When the (101) surface plane of tetragonal BaCu<sub>2</sub>As<sub>2</sub> (I4/mmm) (3.9 Å film) is calculated with PBE+D3(BJ), the work function is 4.33 eV.